DFT results

ATO-type SiO2 at 341 K and 2 bar | PBE-D3(BJ) | energy above the quartz form: 8.5 kJ/mol per T
cancrinite-type AlPO4 at 1.7 bar and 330 K | PBE-D3(BJ) | energy above the quartz form: 10.4 kJ/mol per T